Calculated properties

K3PrS3 (R3c), gap: HSE06, wavelength: 589, thickness: 500 by PBE (remark: 4f levels left out) => calculated Kane energy parameter of the lowest vertical band-to-band transition 1.18 eV
LiSbS2 (No. 62), gap: HSE06, wavelength: 589, thickness: 500 by r²SCAN+D4 => calculated Kane energy parameter of the lowest vertical band-to-band transition 0.23 eV
AuAgK2Cl6 (No. 12), gap: HSE06, wavelength: 589, thickness: 500 by r²SCAN+rVV10 => calculated Kane energy parameter of the lowest vertical band-to-band transition 1.31 eV
YTeI (No. 12), gap: HSE06, wavelength: 589, thickness: 500 by r²SCAN+D4 => calculated Kane energy parameter of the lowest vertical band-to-band transition 0.04 eV
ScLaSe3 (No. 62), gap: HSE06, wavelength: 589, thickness: 500 by r²SCAN+rVV10 => calculated Kane energy parameter of the lowest vertical band-to-band transition 0.35 eV
KSbSe2 (No. 15), gap: HSE06, wavelength: 589, thickness: 500 by r²SCAN+rVV10 => calculated Kane energy parameter of the lowest vertical band-to-band transition 0.37 eV
TaLi2KO4 (No. 40), gap: HSE06, wavelength: 589, thickness: 500 by r2SCAN => calculated Kane energy parameter of the lowest vertical band-to-band transition 0.03 eV
VIrO4 (No. 4), gap: HSE06, wavelength: 589, thickness: 500 by r²SCAN+rVV10 => calculated Kane energy parameter of the lowest vertical band-to-band transition 0.05 eV
NbFeLi3O5 (No. 8), gap: HSE06, wavelength: 589, thickness: 500 by r²SCAN+U => calculated Kane energy parameter of the lowest vertical band-to-band transition 0.00 eV
Tl3BSe3 (No. 11), gap: HSE06, wavelength: 589, thickness: 500 by r2SCAN => calculated Kane energy parameter of the lowest vertical band-to-band transition 0.18 eV
Au3Cs3Sb2 (No. 166), gap: HSE06, wavelength: 589, thickness: 500 by r²SCAN+rVV10 => calculated Kane energy parameter of the lowest vertical band-to-band transition 1.19 eV
TlKCl2 (No. 123), gap: HSE06, wavelength: 589, thickness: 500 by r²SCAN+rVV10 => calculated Kane energy parameter of the lowest vertical band-to-band transition 2.01 eV
NaSbS2 (No. 7), gap: HSE06, wavelength: 589, thickness: 500 by r2SCAN => calculated Kane energy parameter of the lowest vertical band-to-band transition 0.06 eV
Eu4CaBr4F6 (No. 139), gap: HSE06, wavelength: 589, thickness: 500 by r2SCAN => calculated Kane energy parameter of the lowest vertical band-to-band transition 0.14 eV
Ag2In2GeS6 (Cc), gap: G0W0, wavelength: 589, thickness: 500 by r²SCAN+rVV10 => calculated Kane energy parameter of the lowest vertical band-to-band transition 0.10 eV
NbLuBa2O6 (No. 12), gap: HSE06, wavelength: 589, thickness: 500 by r2SCAN => calculated Kane energy parameter of the lowest vertical band-to-band transition 0.66 eV
WZnSr2O6 (No. 14), gap: HSE06, wavelength: 589, thickness: 500 by r2SCAN => calculated Kane energy parameter of the lowest vertical band-to-band transition 0.85 eV
CdHg4Pb2F10 (No. 139), gap: HSE06, wavelength: 589, thickness: 500 by r2SCAN => calculated Kane energy parameter of the lowest vertical band-to-band transition 2.28 eV
InLaBa2Se5 (No. 36), gap: HSE06, wavelength: 589, thickness: 500 by r2SCAN => calculated Kane energy parameter of the lowest vertical band-to-band transition 0.95 eV
LaAl2B3O9 (No. 150), gap: HSE06, wavelength: 589, thickness: 500 by r2SCAN => calculated Kane energy parameter of the lowest vertical band-to-band transition 0.03 eV
LiGaSe2 (Pna21), gap: HSE06, wavelength: 589, thickness: 500 by r²SCAN+rVV10 => calculated Kane energy parameter of the lowest vertical band-to-band transition 3.27 eV
spinel Y2CdSe4 (Fd-3m), gap: G0W0, wavelength: 589, thickness: 500 by r²SCAN+rVV10 => calculated Kane energy parameter of the lowest vertical band-to-band transition 1.48 eV
PdSeS (No. 4), gap: HSE06, wavelength: 2000, thickness: 500 by r²SCAN+rVV10 => calculated Kane energy parameter of the lowest vertical band-to-band transition 0.18 eV
Ac2Rb2SeS3 (No. 6), gap: G0W0, wavelength: 589, thickness: 500 by r²SCAN+rVV10 => calculated Kane energy parameter of the lowest vertical band-to-band transition 0.34 eV